Simulation summary

According to r²SCAN + spin-orbit coupling, beta-GeSe2 (P21/c) has a Seebeck coefficient S of the undoped material in its most conductive direction at 900 K of -551 μV/K, a thermopower S at 900 K (undoped, direction of second-highest electrical conductivity) of 65 μV/K and an undoped Seebeck coefficient along the third-best conducting direction at 900 K of -186 μV/K.
At the r²SCAN + spin-orbit coupling level, Sc2Te3 (scandium sesquitelluride) (P-31c) (remark: The undoped crystal's own electrons and holes change the coefficient by 10 μV/K or more up to 10¹⁸ per cm³ at 300 K, up to 10¹⁹ at 600 K and up to 10²⁰ at 900 K, and the second set's often at heavier doping and lower temperature too. Those values hang on the gap, and on giving electrons and holes the same relaxation time. r2SCAN usually makes a gap too narrow. HSE06 gives these bands a gap of 0.54 eV) shows an intrinsic a-axis thermopower at 300 K of 182 μV/K, an intrinsic a-axis thermopower at 600 K of 112 μV/K, an intrinsic a-axis thermopower at 900 K of 100 μV/K, a Seebeck coefficient Sc of the undoped material at 300 K of 310 μV/K, a Seebeck coefficient Sc of the undoped material at 600 K of 202 μV/K and a Seebeck coefficient Sc of the undoped material at 900 K of 156 μV/K.
According to r²SCAN+rVV10 and r²SCAN, Sr2ZnSbAs (Cmc21) has a mean longitudinal optical phonon energy of 21 meV.
According to r²SCAN, beta-rhenium(IV) oxide has a square root of the per-axis mean-square displacement (MSD) of Re at 298 K of 0.039 Å and a square root of the per-axis mean-square displacement (MSD) of O at 298 K of 0.060 Å.